Calculated properties

[DFT-HSE06] Na₂SrCaSb₂ (sodium strontium calcium antimonide) (space group P4̄m2), (4,4) superlattice: ΔHf = -0.88 eV per atom